Simulation summary

Within DFT-HSE06, wurtzite-derived Mg2N3Sb [Cmc21, No. 36] is found to have a magnetic moment per atom of 0.00 μ_B/atom.
Within r2SCAN with independent particles and HSE06's gap, at long wavelengths, KYSiS4 [P21] (gap: HSE06, wavelength: 589, thickness: 500) is found to have a long-wavelength refractive index (IPA) of 2.12 and a static birefringence Δn (IPA) of 0.083.
Mg3MoN4 [Pmn21] was studied in a fit to the RPA's screening (on r2SCAN's bands), where its screening wavenumber equals 1.33 Å⁻¹.
As3Ba [C2/m, No. 12] was studied in r2SCAN+rVV10, where its V/N equals 27.4 Å³ per atom.
Bi3Ta12MoO36 [P1] was studied in DFT-r2SCAN, where its calculated bandgap energy equals 1.94 eV.
LuO9Ta3 [Pnma, No. 62] was studied in DFT-r2SCAN, where its heat of formation equals -3.27 eV/atom.
Cd2Al2O5 [R3m] was studied in an optimally tuned hybrid with spin-orbit coupling, where its calculated bandgap energy equals 2.74 eV.
Within DFT-r2SCAN, bcc SF6 [Im-3m] is found to have a heat of formation of -1.91 eV/atom.
The (11-1) surface plane of Ag3I6In [C2, No. 5] was studied in r2SCAN+rVV10 (remark: perhaps lowered by a distortion), where its surface formation energy equals 0.24 J m-2.
Within DFT-r2SCAN, the (10-11) surface plane of Hf2NZn [P63/mmc, No. 194] is found to have a work function of 3.76 eV.
The (0001) surface plane of SSeTa [P3m1, No. 156] was studied in r2SCAN+rVV10, where its surface formation energy equals 0.21 J m-2.
rhombohedral bismuth telluride (scheme: MBD-FI, parts: layers) was studied in HSE06 without dispersion (on r2SCAN+rVV10's structures), where its HSE06 interlayer binding energy without van der Waals correction equals 1.6 meV/Å^2.
Within DFT-r2SCAN, the (101) surface plane of Nb4Si3W [I4/mcm, No. 140] is found to have a work function of 4.05 eV.
TiCu3Al [R-3m] was studied in DFT-r2SCAN, where its modulus of rigidity equals 41 GPa and its Young modulus equals 112 GPa.
Within DFT-r2SCAN, Sr24Hf3MoO32 [P4/mmm] is found to have a bulk elastic modulus of 94 GPa.
GeNaO5Sb [C2/c, No. 15] was studied in DFT-r2SCAN, where its heat of formation equals -1.82 eV/atom.
In2Te8Zn5 [I-4m2, No. 119] was studied in r2SCAN+rVV10, where its V/N equals 30.6 Å³ per atom.
Within DFT-r2SCAN, the (041) surface plane of Au4K3 [Cmcm, No. 63] is found to have a surface formation energy of 0.34 J m-2.
Within r2SCAN, against HSE06's band edges, nitrogen in an interstitial position in Al2Cu2SSe3 [C2, No. 5] is found to have an acceptor level above the VBM of 1.45 eV and a depth ΔE of the deepest defect level from the closer of Ec and Ev of 1.01 eV.
When Mg2GeO4 (spinel, Fd-3m) is measured, the optical gap is 5.1 eV (film, spectroscopic ellipsometry). magnesium orthogermanate (Mg2GeO4) [Imma, No. 74] was studied in DFT-HSE06, where its calculated Eg^dir equals 5.06 eV and its calculated Eg (with SOC) equals 4.93 eV.
Within DFT-r2SCAN, the (10-14) surface of K3BaPt8 [R3m] is found to have a surface formation energy of 1.08 J m-2.
Ti2Ni3Zn [P-3m1] was studied in DFT-r2SCAN, where its heat of formation equals -0.39 eV/atom.
Measurements on Al2O3 (C2/m) find a density of 3600 kg/m³ (θ, approximate value). Measurements on Al2O3 (phase not stated) find a cohesive energy of 6.39 eV per atom. Within r2SCAN+rVV10, θ-aluminum oxide [C2/m, No. 12] is found to have a density of 3.64 g/cc, a decomposition energy (negative if stable) of 30 meV per atom and a cohesive energy of the solid of 6.55 eV/atom.
The (102) surface plane of ErGe2Mn2 [I4/mmm, No. 139] was studied in r2SCAN+rVV10, where its surface formation energy equals 1.49 J m-2.
The (010) surface plane of orthorhombic strontium stannate [Pnma, No. 62] was studied in DFT-PBEsol, where its surface formation energy equals 1.21 J m-2.
The (013) surface plane of CoNbSi [Pnma, No. 62] (spin-unpolarized) was studied in DFT-r2SCAN, where its work function equals 4.37 eV.
Heusler InMgNi2 [Fm-3m, No. 225] was studied in DFT-PBEsol, where its bulk elastic modulus equals 123 GPa.
Within DFT-r2SCAN, the (10-2) surface of Bi3SbS6 [P21/m] is found to have a surface formation energy of 0.17 J m-2.
I3La4Sn2 [P-3m1, No. 164] was studied in optB86b-vdW, where its V/N equals 37.4 Å³ per atom.
Within DFT-r2SCAN, Sb5Si3Zr4 [P-42m, No. 111] is found to have a magnetic moment per atom of 0.00 μ_B/atom.
Hf2Ni21B6 [Fm-3m] was studied in DFT-r2SCAN, where its bulk elastic modulus equals 245 GPa.
Within DFT-r2SCAN, CaMg3O12Si4 [C2, No. 5] (remark: no self-trapped carrier was found) is found to have a self-trapping energy of the electron polaron of 0.00 eV.